Simulation summary

Formula  Symmetry  Theory  Atomic volume [Å3/atom]
Ba3YRu2O9  P-3m1  r²SCAN  14.0